Relaxed structures from a DFT study of gaseous MgPhCl; name: chloro(phenyl)magnesium

They can include metastable forms and fragments. An ion may have rearranged or come apart. Learned potentials proposed many of the starting structures.

The neutral form of MgPhCl (6 C, 1 Cl, 5 H and 1 Mg atoms, singlet), relaxed in ωB97X-D3(BJ):
13
pbc="F F F"
Mg -2.744 0.701 -0.956
C -0.569 -1.031 0.301
C 0.711 -1.363 0.751
C 1.758 -0.449 0.613
C 1.514 0.792 0.023
C 0.229 1.113 -0.423
C -0.852 0.214 -0.3
H -1.364 -1.777 0.43
H 0.894 -2.339 1.212
H 2.762 -0.704 0.965
H 2.329 1.514 -0.09
H 0.08 2.099 -0.88
Cl -4.75 1.228 -1.646

The cation of MgPhCl (6 C, 1 Cl, 5 H and 1 Mg atoms, charge +1, doublet), relaxed in ωB97X-D3(BJ):
13
pbc="F F F"
Mg -1.456 0.575 0.093
C -0.243 -1.449 -0.662
C 0.147 -1.224 0.68
C 0.755 -0.007 1.044
C 0.987 0.998 0.085
C 0.606 0.795 -1.263
C 0.018 -0.426 -1.563
H -0.726 -2.385 -0.964
H -0.037 -1.995 1.435
H 1.044 0.163 2.085
H 1.453 1.943 0.38
H 0.769 1.567 -2.022
Cl -3.317 1.445 0.671

The anion of MgPhCl (6 C, 1 Cl, 5 H and 1 Mg atoms, charge -1, doublet), relaxed in ωB97X-D3(BJ):
13
pbc="F F F"
Mg -2.966 0.141 -1.146
C -0.411 -1.341 0.034
C 0.89 -1.451 0.543
C 1.684 -0.308 0.683
C 1.158 0.933 0.309
C -0.145 1.019 -0.198
C -0.98 -0.11 -0.357
H -1.004 -2.261 -0.062
H 1.288 -2.431 0.832
H 2.703 -0.384 1.079
H 1.769 1.838 0.413
H -0.528 2.008 -0.483
Cl -3.459 2.347 -1.648
